Computed values

1. amorphous In-Ga-Zn oxide (In:Ga:Zn = 1:1:2), H atom (neighbours Ga at 1.65 Å (which has 3 O), Zn at 1.87 Å (3 O); nearest O at 2.81 and 2.92 Å) at an O vacancy holding one H (charge +1; as H on metal; the missing O was bonded to 1 Ga and 2 Zn; nearest metals Ga at 1.9 Å, Zn at 1.9 Å, Zn at 2.5 Å, Ga at 3.3 Å and Zn at 3.4 Å): r2SCAN (remark: such values missed their lab check, which had only other elements; a learned potential made the glass) NQCC C_Q for ²H 0.064 MHz, quadrupolar asymmetry parameter ηQ 0.23
2. indium gallium oxide (amorphous, 2 In per 1 Ga), H atom (neighbours In at 1.77 Å (which has 5 O); nearest O at 2.49 and 2.65 Å) at interstitial H (charge -1; as H on metal; nearest metals In at 1.8 Å, Ga at 2.5 Å, Ga at 2.8 Å, Ga at 2.9 Å and Ga at 3.0 Å): r2SCAN (remark: such values missed their lab check, which had only other elements; a learned potential made the glass; usually not the lowest form at this charge; includes a lasting rearrangement of the glass) NQCC C_Q for ²H 0.055 MHz, quadrupolar asymmetry parameter ηQ 0.11
3. gallium zinc oxide (amorphous, 5 Ga per 1 Zn), H atom (neighbours Zn at 1.70 Å (which has 3 O), Ga at 1.73 Å (4 O); nearest O at 2.35 and 2.50 Å) at interstitial H (charge -1; as H on metal; nearest metals Zn at 1.7 Å, Ga at 1.7 Å, Ga at 2.6 Å, Ga at 2.6 Å and Ga at 3.3 Å): HSE06 on r2SCAN geometries (remark: such values missed their lab check, which had only other elements; a learned potential made the glass; usually not the lowest form at this charge) NQCC C_Q for ²H 0.057 MHz, quadrupolar asymmetry parameter ηQ 0.42
4. indium zinc oxide (amorphous, 1 In per 2 Zn), H atom (of a hydroxyl; nearest O at 0.986 and 1.68 Å; its O has Zn at 1.93 Å (which has 4 O), In at 2.27 Å (7 O), Zn at 2.36 Å (5 O)) at interstitial H (charge -1; as a hydroxyl; nearest metals Zn at 2.2 Å, Zn at 2.4 Å, Zn at 2.5 Å, In at 2.7 Å and In at 2.7 Å): HSE06 on r2SCAN geometries (remark: such values missed their lab check, which had only other elements; a learned potential made the glass; metals trap two of the electrons, and in HSE06 such forms are almost never as stable as charge +1; includes a lasting rearrangement of the glass) NQCC C_Q for ²H 0.221 MHz, quadrupolar asymmetry parameter ηQ 0.03